Computed values

Q: What does SCAN give for CuAu-ordered GaSb$_{0.5}$As$_{0.5}$ [P$\bar{4}$m2] (+1.6% biaxial strain parallel to (110), zero out-of-plane strain)?
A: The strain energy per atom is 6.791 meV per atom and the avg. in-plane stress (+ = tension) is 2.074 GPa.

Q: What does GFN1-xTB (tight binding) give for ordered Hf$_{0.25}$Ti$_{0.75}$O$_2$ [Cm] (ε$_{biax}$ = -1.5% in the (001) plane)?
A: The strain energy per atom is 4.121 meV per atom and the avg. in-plane stress (+ = tension) is -3.995 GPa.

Q: What does DFT-PBEsol give for NaLaTi$_2$O$_6$ [I$\bar{4}$2m] (ε$_{biax}$ = +1.2% in the (100) plane)?
A: The strain energy per atom is 3.445 meV per atom and the avg. in-plane stress (+ = tension) is 4.168 GPa.

Task: estimate the DFT-PBE result for ordered Zr$_{0.25}$Ti$_{0.75}$O$_2$ [P1] (ε$_{biax}$ = -1% in the (001) plane).
Answer: strain energy per atom 1.695 meV per atom and avg. in-plane stress (+ = tension) -2.014 GPa

Task: estimate the DFT-PBEsol result for LuNbO$_4$ [P2/c] (ε$_{biax}$ = +0.75% in the (001) plane).
Answer: strain energy per atom 0.914 meV per atom and avg. in-plane stress (+ = tension) 2.034 GPa

Q: What does PET-OMat-S (machine-learned potential) give for Ti$_3$N$_2$O$_3$ [Cmc2$_1$] (ε$_{biax}$ = +0.8% in the (001) plane)?
A: The strain energy per atom is 1.694 meV per atom and the avg. in-plane stress (+ = tension) is 2.844 GPa.

Task: estimate the DFT-PBEsol result for ordered Sc$_{0.5}$Al$_{0.5}$N [P3m1] (-0.75% [0001] uniaxial strain).
Answer: strain energy per atom 0.173 meV per atom and uniaxial tensile stress (negative in compression) -0.569 GPa

Q: What does MACE-MPA-0 (machine-learned potential) give for Cr3FeO6 [R3] (-2% biaxial strain in the (0001) plane)?
A: The strain energy per atom is 6.423 meV per atom and the avg. in-plane stress (+ = tension) is -5.640 GPa.

Q: What does DFT (LDA) give for ordered Sc$_{0.5}$In$_{0.5}$N [P4/mmm] (-1% [110] uniaxial strain)?
A: The strain energy per atom is 1.090 meV per atom and the uniaxial tensile stress (negative in compression) is -3.034 GPa.

Q: What does GFN1-xTB (tight binding) give for TaW7 [P2/m] (-2.25% uniaxial strain along [001], other dimensions held)?
A: The strain energy per atom is 14.67 meV per atom and the uniaxial tensile stress (negative in compression) is -13.51 GPa.

Task: estimate the PET-OMAD-S (machine-learned potential) result for NaLiSb$_2$Se$_4$ [Pmm2] (+2% strain along [001], no Poisson relaxation).
Answer: strain energy per atom 1.292 meV per atom and uniaxial tensile stress (negative in compression) 0.732 GPa

Task: estimate the DFT-PBEsol result for tetragonal BaTiO$_3$ (ε$_{biax}$ = -1.5% in the (100) plane).
Answer: strain energy per atom 4.719 meV per atom and avg. in-plane stress (+ = tension) -4.154 GPa